Q: What does r2SCAN give for TiSi4C5 (R3m, No. 160) (uniaxially strained by +2% along [1-100], zero transverse strain)?
A: The electron effective mass is 0.52 m_0.

Q: What does r2SCAN give for Ga2Al2PAs3 (P3m1, No. 156) (uniaxial strain ∥ [0001]: +1%)?
A: The electron effective mass is 0.33 m_0.